[r2SCAN+U+rVV10 shifted to the HSE06 gap] MgMn4Cr2O12 [C2]: refractive index at 589 nm (perpendicular to the ab plane) = 2.14, refractive index at 589 nm (along b) = 2.61, refractive index at 589 nm (along a) = 2.62
[r²SCAN] BaPbF4 [P4/mmm]: electron effective mass = 0.54 m_e